Simulation summary

With HSE06, we obtain for Y4Mg6SiGe3 [P1] (remark: doubtful: it includes the strain energy of another functional's geometry) a mixing energy relative to Y$_{2}$Mg$_{3}$Si$_{2}$ and Y$_{2}$Mg$_{3}$Ge$_{2}$ in the C2/m structure of 1.343 meV/atom.

With HSE06, we obtain for Y$_{2}$Mg$_{3}$SiGe [P-1, triclinic] (remark: doubtful: it includes the strain energy of another functional's geometry) a mixing energy relative to Y$_{2}$Mg$_{3}$Si$_{2}$ and Y$_{2}$Mg$_{3}$Ge$_{2}$ in the C2/m structure of 2.618 meV/atom.